DFT results

Compound & Space group & Case & Functional & Remark & Result & expt. \\
\hline
SrZrO3 & P4mm & - & PBEsol & without LO-TO splitting & maximum zone-center phonon frequency (no LO-TO splitting) 563 cm⁻¹ & - \\
rhombohedral Hf2Pb3C3Sn2 & #160 & - & LDA & - & volume per atom 20.3 A^3/atom & - \\
orthorhombic NbAlPb2O6 & #25 & biaxially strained by +0.75% in the (001) plane & LDA & - & volume per atom 12.0 A^3/atom & - \\
fluorite TiO2 & Fm-3m & - & LDA & - & relative energy (rutile phase = 0) 205.3 meV atom⁻¹ & - \\
triclinic VCu4O4 & #2 & - & PBE+U & - & volume per atom 12.8 A^3/atom & - \\
orthorhombic PtCo3Mn2 & #65 & - & SevenNet-0 (machine-learned potential) & without LO-TO splitting & maximum zone-center phonon frequency (no LO-TO splitting) 247 cm⁻¹ & - \\
Si2AsP & - & freestanding sheet, both in-plane lattice constants changed by +2% & revTPSS & doubtful & ionization potential 5.77 eV & - \\
rhombohedral ZnHg7Se3Te5 & #160 & biaxially strained by +2.25% in the (0001) plane & PBEsol & - & volume per atom 32.5 A^3/atom & - \\
rhombohedral NiPt3Ti4Ge4 & #160 & biaxially strained by -1.5% in the (0001) plane & PET-OMat-S (machine-learned potential) & - & strain energy Es 6.631 meV atom⁻¹; average in-plane normal stress (+ tensile, − compressive) -4.178 GPa & - \\
trigonal Nb2Pb4O9 & #164 & - & PBE & - & calculated smallest direct gap 2.630 eV & - \\
trigonal CaMg2PBi & #156 & - & GW (G0W0@LDA) & - & calculated smallest direct gap 1.054 eV & - \\
rhombohedral V7NaO12 & #148 & - & PBE+U & - & a-axis lattice constant 10.95 Å; c-axis lattice parameter 6.098 Å & - \\
trigonal Mo2WTa2C5 & #156 & biaxially strained by +3% in the (0001) plane & TPSS & - & mean density of states in a window of roughly ±0.2 eV centred on EF 0.418 states/eV per atom & - \\
AlAs & - & at p = 6 GPa & PBE & - & εs 10.9 & AlAs (zincblende, F-43m) at ambient pressure: static permittivity = 10.1 (298 K) \\
tetragonal Pb5Cl2Br8 & #85 & - & PBEsol & - & compression modulus 33 GPa & - \\
Ge5Si11 & Pm & +1% biaxial strain in the (001) plane, other dimensions held & GLLB-SC & - & calculated smallest direct gap 0.999 eV & - \\
tetragonal NaInO & #111 & - & PBEsol & - & ρ 3.970 g/cm3; mean nearest-neighbour distance 2.181 Å; a-axis lattice constant 5.012 Å; c-axis lattice parameter 10.24 Å; mean Na-site bond distance (CN = 2) 2.180 Å & - \\
SnSiGe2 & P3m1 & -1.6% biaxial strain in the (0001) plane & PBE & - & volume per atom 25.2 A^3/atom & - \\
rhombohedral Ga2Co3Mn3 & #166 & - & PBE & doubtful & magnetization M 0.31 μB per atom & - \\
α-BiB3O6 & - & biaxially strained by +1.5% in the (100) plane & PBEsol & doubtful & directionally averaged hole effective mass (harmonic mean) 1.614 m_e & - \\
orthorhombic PdCoFe6 & #38 & +0.75% shear deformation between [100] and [010] & MACE-MPA-0 (machine-learned potential) & - & strain energy Es 0.264 meV atom⁻¹; tangential stress 0.913 GPa & - \\
galena (PbS) & Fm-3m & - & PBE & - & Poisson's ratio (Voigt–Reuss–Hill average) 0.260; speed of sound (longitudinal, polycrystalline) 3.575 km/s; S-wave velocity of the polycrystalline material 2.037 km/s; Debye temperature ΘD from the average sound velocity 224.4 K & Poisson's ratio = 0.267 (treated as isotropic solid), longitudinal speed of sound = 4080 m/s (cubic, 298 K), transverse speed of sound = 1900 m/s (300 K, ultrasonic pulse-echo), Debye temperature = 227 K (cubic, single crystal) \\
trigonal Al4PBi2Sb & #156 & - & PBE & - & volume per atom 29.0 A^3/atom & - \\
monoclinic AlIn2N3 & #15 & - & PBEsol & - & calculated band-gap energy 0.93 eV & - \\